Simulation summary

With PET-MAD-S 1.6 (machine-learned potential), we obtain for CaInN (space group P4/nmm) (remark: without LO-TO splitting) a highest zone-center phonon of 648 cm-1. With HSEsol, we obtain for GdSnN (space group P4/nmm) (pressurized to 0.5 GPa) (remark: without LO-TO splitting) a highest zone-center phonon of 542 cm-1.